DFT results

Calculations on the band of the O-H stretch of OH bonded to Ge (one mode per cell) at the reacting site before the step Ge-O-H* + HfCl4 → Ge-O-HfCl3* + HCl (earlier: GeCl4 binds at O-H and loses Cl as HCl, then H2O replaces the grafted group's Cl with OH, releasing HCl (three times)) on α-cristobalite SiO2(101) with a single-silanol density of 4.9 nm⁻² (simulation cell of 1.6 nm²) with rev-vdW-DF2 yield a mean internuclear distance r of the bonds taking part in the stretch of 0.974 Å.